formula; symmetry; case; theory; remark; substitution energy [eV]
MnNi5P; P4/mmm; Pt substituting for Ni (11-fold site), 1 in 20; DFT (PBEsol); -; 0.00
SrNiCuZn; R3m; Al dopant on a Zn site (Al_Zn), 1 out of 8; HSE06 hybrid DFT; doubtful: it includes the strain energy of another functional's geometry; -0.62
Ni3Sn; P63/mmc; Au substituting for Sn, 1 in 6; DFT (PBEsol); -; 1.27
Zr3Te2; I4/mmm; Se dopant on a Te site (Se_Te), 1 out of 10; rVV10; -; -0.76
Ta6Nb2CN3; P2/m; Mo substituting for Nb, 1 in 4; PET-OMAD-S (machine-learned potential); -; 0.80
Hf4GeC2Bi; P-6m2; Sb substituting for Ge, 1 in 4; r2SCAN+D3(BJ)-ATM+SOC; doubtful: it includes the strain energy of another functional's geometry; 0.18
Al3PAsSb; P3m1; Si dopant on an As site (Si_As) (site 1 of 2), 1 out of 8; PET-OMAD-S (machine-learned potential); -; 1.57
Mg4Pt2PdAu; R-3m; Ga dopant on a Pt site (Ga_Pt), 1 out of 8; r2SCAN+SOC; doubtful: it includes the strain energy of another functional's geometry; 1.34
cinnabar-type mercury selenide; P3221; Bi dopant on a Hg site (Bi_Hg), 1 out of 12; r2SCAN meta-GGA; -; 0.76
Cd2Hg2STe3; Pmm2; As dopant on a Te site (As_Te) (site 1 of 3), 1 out of 12; PBEsol+D3(BJ); doubtful: it includes the strain energy of another functional's geometry; 1.02
CaSi3; I4/mmm; As dopant on a Si site (As_Si) (site 2 of 2), 1 out of 48; GAM; doubtful: it includes the strain energy of another functional's geometry; 0.27
hexagonal GST-147; P-3m1; Re dopant on a Sb site (Re_Sb) (site 1 of 2), 1 out of 12; SevenNet-l3i5 (machine-learned potential); doubtful: it includes the strain energy of another functional's geometry; 1.31
Cu5Se2O; P21/m; S dopant on a Se site (S_Se), 1 out of 8; r2SCAN meta-GGA; -; -0.24
zinc-blende aluminum phosphide; F-43m; Mo dopant on an Al site (Mo_Al), 1 out of 27; PET-OMat-S (machine-learned potential); -; 2.97
Ru3CuAl6; C2; Mn dopant on a Cu site (Mn_Cu), 1 out of 4; HSE06 hybrid DFT; -; 0.96
Hf2AgCu; P4mm; Ni dopant on an Ag site (Ni_Ag), 1 out of 8; SevenNet-0 (machine-learned potential); -; -0.18
Mg5Pd6Sn; P2/m; Li dopant on a Pd site (Li_Pd) (next to 7 Mg, 6 Pd and 1 Sn), 1 out of 12; r2SCAN meta-GGA; -; 0.85
TaS2 (tantalum disulfide); R-3m; Bi dopant on a S site (Bi_S) (site 1 of 2), 1 out of 16; r2SCAN meta-GGA; doubtful: it includes the strain energy of another functional's geometry; 2.49
Ti3Si5C8; Cm; Al dopant on a Si site (Al_Si) (site 5 of 5), 1 out of 10; WC; doubtful: it includes the strain energy of another functional's geometry; 1.43
AgCuZnGeTe4; I-4; Cd dopant on a Zn site (Cd_Zn), 1 out of 5; r2SCAN+SOC; doubtful: it includes the strain energy of another functional's geometry; -0.07
cubic BaMoO3; -; Br dopant on an O site (Br_O), 1 out of 24; HSE06 hybrid DFT; doubtful: the cell isn't fully relaxed; 6.24
Cs3LaI6; P42/m; Rb dopant on a Cs site (Rb_Cs) (next to 2 Cs and 8 I), 1 out of 12; DFT-LDA; doubtful: it includes the strain energy of another functional's geometry; 0.22
HfAsO4F; C2/m; Cl dopant on an O site (Cl_O) (site 1 of 3), 1 out of 16; DFT (PBEsol); -; 2.86
BaSrPtGe; R3m; Al substituting for Ge, 1 in 7; HSE06 hybrid DFT; -; 0.28
SrGaSiH; P3m1; Al substituting for Ga, 1 in 9; r2SCAN meta-GGA; -; -0.04
chalcopyrite silver gallium telluride; -; Ta dopant on an Ag site (Ta_Ag), 1 out of 8; MACE-MPA-0+D3(BJ) (machine-learned potential); -; 2.74
W3VSe8; P-6m2; I substituting for Se (site 3 of 4), 1 in 24; rev-vdW-DF2; -; 1.28
MgZn3Se3Te; R3m; Cu dopant on a Zn site (Cu_Zn) (site 3 of 3), 1 out of 12; HSE06 hybrid DFT; doubtful: it includes the strain energy of another functional's geometry; 1.32
Sc4ZrRh5; P4/mmm; Ta dopant on a Zr site (Ta_Zr), 1 out of 4; MACE-MPA-0 (machine-learned potential); -; 1.00
AuCu2GeTe4; I-42m; Br substituting for Te, 1 in 16; HSE06 hybrid DFT; doubtful: it includes the strain energy of another functional's geometry; -0.40
Y2CuAl3; P3m1; Ni dopant on a Cu site (Ni_Cu), 1 out of 4; r2SCAN meta-GGA; -; 0.01
Ca2PdAu3In2; P3m1; Sr dopant on a Ca site (Sr_Ca) (14-fold site), 1 out of 8; PET-MAD-S 1.6 (machine-learned potential); -; 0.18